1. Cu₂CdSiSe₄ [#121]: the study of doping limits (r2SCAN+rVV10, against HSE06's band edges) n-type dopability limit below the conduction-band minimum (CBM) 0.71 eV, lowest Fermi level attainable by p-type doping, referenced to the VBM 0.11 eV
2. BeZnGe2As4 [I-4]: the study of doping limits (r2SCAN, against HSE06's band edges) n-type dopability limit below the conduction-band minimum (CBM) 0.27 eV, lowest Fermi level attainable by p-type doping, referenced to the VBM -0.31 eV
3. ordered Cd₀.₂Zn₀.₈O [#119]: the study of doping limits (r2SCAN, against HSE06's band edges) n-type dopability limit below the conduction-band minimum (CBM) -1.688 eV, lowest Fermi level attainable by p-type doping, referenced to the VBM 0.12 eV
4. Ho2S3 [Pnma]: the study of doping limits (r2SCAN, against HSE06's band edges) n-type dopability limit below the conduction-band minimum (CBM) -1.42 eV, lowest Fermi level attainable by p-type doping, referenced to the VBM 0.09 eV
5. MgMoN₂ [#194]: the study of doping limits (r2SCAN, against HSE06's band edges) n-type dopability limit below the conduction-band minimum (CBM) -0.33 eV, lowest Fermi level attainable by p-type doping, referenced to the VBM -1.79 eV, lesser of the p-type doping limit above EV and the n-type doping limit below EC -1.79 eV
6. rocksalt gallium nitride: the study of doping limits (r2SCAN, against HSE06's band edges) n-type dopability limit below the conduction-band minimum (CBM) -0.19 eV, lowest Fermi level attainable by p-type doping, referenced to the VBM 0.94 eV
7. orthorhombic LaGaO3 [Pnma]: the study of doping limits (r2SCAN, against HSE06's band edges) n-type dopability limit below the conduction-band minimum (CBM) 1.11 eV, lowest Fermi level attainable by p-type doping, referenced to the VBM 1.17 eV
8. KYTe₂ [#166]: the study of doping limits (r2SCAN+rVV10, against HSE06's band edges) n-type dopability limit below the conduction-band minimum (CBM) -0.77 eV, lowest Fermi level attainable by p-type doping, referenced to the VBM -0.32 eV, lesser of the p-type doping limit above EV and the n-type doping limit below EC -0.77 eV
9. K₂CuSb [#63]: the study of doping limits (r2SCAN+rVV10, against HSE06's band edges) n-type dopability limit below the conduction-band minimum (CBM) 0.37 eV
10. Mg2SnSiAs4 [I-4]: the study of doping limits (r2SCAN+rVV10, against HSE06's band edges) n-type dopability limit below the conduction-band minimum (CBM) 0.28 eV, lowest Fermi level attainable by p-type doping, referenced to the VBM 0.46 eV
11. Hg₂CdTe₃ [#9]: the study of doping limits (r2SCAN+rVV10, against HSE06's band edges) n-type dopability limit below the conduction-band minimum (CBM) -0.42 eV, lowest Fermi level attainable by p-type doping, referenced to the VBM -0.31 eV, lesser of the p-type doping limit above EV and the n-type doping limit below EC -0.42 eV
12. ordered AlSb₀.₅P₀.₅ [#122]: the study of doping limits (r2SCAN, against HSE06's band edges) n-type dopability limit below the conduction-band minimum (CBM) -0.57 eV, lowest Fermi level attainable by p-type doping, referenced to the VBM -0.31 eV